crystal  space group  case  theory  result
rhombohedral perovskite cesium tribromogermanate  -  -  PBEsol  average volume per atom 33.1 Å³ per atom
GeNi₄Si₃  R3, rhombohedral  biaxially strained by -0.5% in the (0001) plane  SevenNet-l3i5 (machine-learned potential)  strain energy 0.215 meV/atom; mean in-plane stress σ∥ (positive = tensile) -0.583 GPa
HfO₅W  Pmn2₁, orthorhombic  biaxially strained by +1% in the (100) plane  r²SCAN  d_max from Hf to its first coordination shell 2.116 Å; strain along the (100) plane normal -0.628 %
As₄GaIn₃  R3m, rhombohedral  -  PET-OMat-S (machine-learned potential)  average volume per atom 28.2 Å³ per atom